| compound | symmetry | theory | remark | energy of mixing from HfTi2Nb3N6 and HfTi2Nb3C6 in the C2/m structure [meV/atom] |
|---|---|---|---|---|
| monoclinic HfTi₂Nb₃C₅N | Cm | PW91 | doubtful: it includes the strain energy of another functional's geometry | -24.25 |